Calculated properties

crystal, symmetry, case, method, remark, result
Fe2Co3, R-3m, "(0001) surface, 4.0 Å film", PBEsol+DMFT, -, largest paramagnetic-state d-shell local moment at long times 2.390 μ_B; largest instantaneous d-electron local moment 2.664 μ_B
WMo3, Fm-3m, "Fe substituting for Mo (next to 8 Mo), 1 in 24", PBEsol, "doubtful: the moment doesn't fit the electron count, so bands are partly filled on this k-mesh", net spin magnetic moment per cell 4.177 μ_B; maximum site-projected spin moment 2.626 μ_B
Pd4CuIn, C2/m, -, LDA, doubtful: it includes the strain energy of another functional's geometry, formation energy per atom -0.27 eV atom⁻¹
RbCl₂(100) surface, I4/mmm, 6.7 Å slab, HISS, doubtful: it includes the strain energy of another functional's geometry, surface energy σ 0.26 J m⁻²
Sn₃Ru₄Sc, I4/mmm, -, r2SCAN, -, V/N 16.2 Å³ per atom
RhEuSi₃, I4mm, -, PBEsol, -, formation energy per atom -0.83 eV atom⁻¹
Al₃Ga₂O₈(100) surface, C2/m, 13.5 Å slab, HISS, -, density of states within about 0.2 eV of the Fermi energy 0.403 states/eV per atom
RhIr₂Sc₄(0001) surface, R3̄m, 21.9 Å slab, HSE06, doubtful: it includes the strain energy of another functional's geometry, surface energy σ 1.15 J m⁻²
YInGeS4, P21, "neutral In-on-Y antisite, 28-atom cell", DD-RSH-CAM, -, calculated maximum bandgap in the neighbourhood of the Fermi energy 1.756 eV; calculated energy separation between the highest filled and lowest empty states 1.756 eV
Sr2CuSi, R3m, "neutral Si vacancy, 28-atom cell", PBEsol, -, density of states within about 0.4 eV of the Fermi energy 0.705 states/eV per atom
Ti₃La₄O₁₂, R3̄, "Ag atom occupying a Ti lattice site (site 2 of 2), site fraction 1/6", r2SCAN, -, net spin magnetic moment per cell 1 μ_B; maximum site-projected spin moment 0.432 μ_B
VLi₂GeO₅, P4/nmm, "Mg atom occupying a Li lattice site, with 25% magnesium", r²SCAN+SOC, -, calculated maximum bandgap in the neighbourhood of the Fermi energy 2.232 eV; calculated energy separation between the highest filled and lowest empty states 0.000 eV